DFT results

Within r2SCAN+U, Br6 Cs1 Li2 U1 (C2/c, No. 15) is found to have a magnitude of the spin contribution to the uranium magnetic moment in the presence of SOC of 2.67 μ_B and a total spin moment (SOC included) of 2.90 μB per formula unit.
Within r2SCAN meta-GGA, La1 S3 Sb1 (Pnma, No. 62) is found to have a shortest Sb–S bond length of 2.42 Å and a shortest La–S bond length of 2.96 Å.